First-principles data

Al₃CuLa₃Si₂ in P31m, neutral point defect Va_Al, 27-atom simulation cell, with respect to the elemental phases; vdW-DF-cx (remark: doubtful: it includes the strain energy of another functional's geometry); formation energy 1.71 eV
Ca₃MgPd₈ in Cm, neutral point defect Mg_Pd (site 3 of 4), 36-atom simulation cell, with respect to the elemental phases; HSE06 (remark: doubtful: it includes the strain energy of another functional's geometry); formation energy -0.38 eV
AlCuNb in I4mm, neutral point defect Hᵢ, 27-atom simulation cell, with respect to the elemental phases; LDA (remark: doubtful: it includes the strain energy of another functional's geometry); formation energy -0.34 eV
AgAs₅Ba₈ in I-4, neutral point defect Va_Ba (site 2 of 2), 28-atom simulation cell, with respect to the elemental phases; MACE-MPA-0 (machine-learned potential); formation energy 1.61 eV
ordered KTa₀.₅Nb₀.₅O₃ in Cm, neutral point defect Va_K (site 1 of 2), 30-atom simulation cell, with respect to the elemental phases; PBEsol; formation energy 4.51 eV
Si₇Sn₅ in Pmm2, neutral point defect Va_Si (site 3 of 7), supercell size: 24 atoms, chemical potential limit: Sn-rich; r²SCAN; formation energy 2.69 eV
ordered ZrPdCuGa₀.₅Al₀.₅ in P-4m2, neutral point defect Va_Cu, 32-atom simulation cell, with respect to the elemental phases; PBEsol; formation energy 0.52 eV
GaNi₂Pt in I-4m2, neutral point defect Ga_Pt, 32-atom simulation cell, with respect to the elemental phases; rev-vdW-DF2 (remark: doubtful: it includes the strain energy of another functional's geometry); formation energy -0.03 eV
La₈Sb₅Si in I-4, neutral point defect Va_La (9-fold site), 28-atom simulation cell, with respect to the elemental phases; r²SCAN; formation energy 1.65 eV
Tl5Br3I2 in C2/m, neutral Tl vacancy (next to 4 Br, 2 I and 1 Tl), 30-atom cell, from the pure elements; HSE06 (remark: doubtful: it includes the strain energy of another functional's geometry); formation energy 2.25 eV
CaN₂Zr in R-3m, neutral point defect Va_N, 28-atom simulation cell, with respect to the elemental phases; PBEsol; formation energy 3.30 eV
AlTi in P3m1, neutral point defect Al_Ti (site 5 of 5), supercell size: 40 atoms, chemical potential limit: Al-rich; PBEsol; formation energy -0.01 eV
C₅HfZr₅ in P-1, neutral point defect Va_Zr (site 1 of 3), 33-atom simulation cell, with respect to the elemental phases; PET-OMat-S (machine-learned potential); formation energy 4.99 eV
Hg₇Se₂Te₅ in Cm, neutral point defect Va_Hg (site 7 of 7), 42-atom simulation cell, with respect to the elemental phases; rMS-RPBEl (remark: doubtful: it includes the strain energy of another functional's geometry); formation energy 1.52 eV
As₄BGaIn₂ in Pmm2, neutral point defect Ga_B, 32-atom simulation cell, with respect to the elemental phases; HSE06 (remark: doubtful: it includes the strain energy of another functional's geometry); formation energy -2.07 eV
GeSe₄Sr₃ in Pmn2₁, neutral point defect Oᵢ, 32-atom simulation cell, with respect to the elemental phases; PBEsol; formation energy -1.31 eV
Ga₆InN₇ in R3, neutral point defect Va_N (site 3 of 3), 28-atom simulation cell, with respect to the elemental phases; SevenNet-0 (machine-learned potential); formation energy 4.00 eV
Hf₄InN₃ in P6₃/mmc, neutral point defect In_Hf (6-fold site), 48-atom simulation cell, with respect to the elemental phases; PET-MAD-S 1.6 (machine-learned potential); formation energy 4.88 eV
C₅Hf₄Mo in R-3m, neutral point defect Cᵢ, 30-atom simulation cell, with respect to the elemental phases; TM (remark: doubtful: it includes the strain energy of another functional's geometry); formation energy 3.85 eV
Hf3Ti7Ga3Sb3 in P-62m, neutral Sb interstitial, 32-atom cell, from the pure elements; PET-OMAD-S (machine-learned potential); formation energy 0.05 eV
C₂SiTaTi₂ in P-3m1, neutral point defect Cᵢ, 48-atom simulation cell, with respect to the elemental phases; PET-OMat-S (machine-learned potential); formation energy 0.76 eV
SnGe14C in P3m1, neutral Ge vacancy (site 11 of 14), 48-atom cell, from the pure elements; HSE06 (remark: doubtful: it includes the strain energy of another functional's geometry); formation energy 3.00 eV
F₂MnS₂Sr₂ in P-4m2, neutral point defect Sr_Mn, 28-atom simulation cell, with respect to the elemental phases; PBEsol; formation energy -1.10 eV
AgAuPd₂Sn₄ in P2/m, neutral point defect Au_Sn (next to 1 Ag, 2 Au and 3 Pd), 32-atom simulation cell, with respect to the elemental phases; PBEsol; formation energy 1.09 eV
Cu₅Ga₄Mg₂ in Fmmm, neutral point defect Va_Cu (site 3 of 3), 33-atom simulation cell, with respect to the elemental phases; HSE06 (remark: doubtful: it includes the strain energy of another functional's geometry); formation energy 0.63 eV
Cd6ZnS4Se3 in R3m, neutral Se vacancy (site 3 of 3), 42-atom cell, from the pure elements; r2SCAN+D4 (remark: doubtful: it includes the strain energy of another functional's geometry); formation energy 2.98 eV
Mg₅Y in R32, neutral point defect Va_Mg (next to 10 Mg and 2 Y), supercell size: 24 atoms, chemical potential limit: Mg-rich; optB88-vdW (remark: doubtful: it includes the strain energy of another functional's geometry); formation energy 0.86 eV
ZrTi3N in Pm-3m, neutral Zr-on-Ti antisite, 40-atom cell, from the pure elements; r²SCAN; formation energy 0.19 eV
ordered Mg₀.₅Zn₀.₅Se in Cm, neutral point defect Mg_Zn (site 2 of 3), 24-atom simulation cell, with respect to the elemental phases; PET-OMat-S (machine-learned potential); formation energy -1.09 eV
PPt₃Y in Pm, neutral point defect Yᵢ, 30-atom simulation cell, with respect to the elemental phases; HSE06 (remark: doubtful: it includes the strain energy of another functional's geometry); formation energy 0.76 eV
HfP₃Rh₆Si in P-6, neutral point defect Va_P, 33-atom simulation cell, with respect to the elemental phases; PBEsol; formation energy 3.04 eV
Pd₁₂ScZr₃ in P4/mmm, neutral point defect Zr_Pd (site 1 of 5), 32-atom simulation cell, with respect to the elemental phases; BEEF-vdW (remark: doubtful: it includes the strain energy of another functional's geometry); formation energy 2.69 eV